We ran PBEsol with ACBN0's U's on CuCdO2 (space group C2/m) and found that its average ACBN0 Hubbard U on the p orbitals of the most electronegative anion is 3.3 eV.
We ran PBEsol with ACBN0's U's on BiFe2SbO6 (space group Cmc21) and found that its average ACBN0 Hubbard U on the p orbitals of the most electronegative anion is 5.3 eV.